Computed values

## sphalerite-type AlN with Sc occupying 41.7% of the cation sublattice, no applied stress, one SQS realization with cell contents Al28Sc20N48
GGA-PBEsol results
remark: not checked against measurements
relative energy with respect to the wurtzite phase: 113.0 meV per formula unit

## 2H-WS2 (space group No. 194), point defect Sn_W, atoms exchanged with reservoirs of the pure elements
HSE06 results
remark: a hybrid suits this metal reservoir poorly; not checked against measurements
midgap formation energy: 5.19 eV
defect charge state q (E_F at midgap): -1 e
formation energy at the VBM for charge state -1: 5.99 eV
formation energy at the VBM for charge state -2: 7.06 eV